The (001) surface of GaS2 (No. 2) was studied in r²SCAN+rVV10, where its specific surface energy equals 0.29 J m⁻².